First-principles data

formula; symmetry; system; functional; theoretical band gap [eV]
Al2As3GaInSb; Pm; external pressure of 1 GPa; GGA-PBEsol; 0.0
CdMg3O4 (cadmium magnesium oxide); P4mm; -; PBE+D3(BJ); 0.0
MgCdCu2O4 (magnesium cadmium copper oxide); Pm; shear strain of +1.2% between the [010] and [100] directions; r²SCAN; 0.0
Cd2Cl3I5Mg2; -; 2D form, biaxial in-plane strain ε = +1%; HSE; 3.3
Ti-Al-Cu compound Ti2AlCu; P4mm; at the lattice parameters of Ti2CoCu; AM05; 0.0
MgCd2S3 (magnesium cadmium sulfide); Imm2; at the lattice parameters of MgCd2Se3; PBE0@PBE; 3.0
InScZnO4 (indium scandium zinc oxide); R3m; -; HSE; 3.5
HfSn3S8 (hafnium tin sulfide); R-3m; -; HSE06@PBE; 1.5
Ca2SrIrO6 (calcium strontium iridium oxide); Fm-3m; -; GGA-PBEsol; 0.0
Sn2GeSiO8; Cmm2; -; LDA; 1.2
HfZrN2 (hafnium zirconium nitride); P-3m1; at the lattice parameters of HfMoN2; r²SCAN; 0.0
YScAlN3 (yttrium scandium aluminum nitride); Imm2; -; GGA-PBEsol; 0.5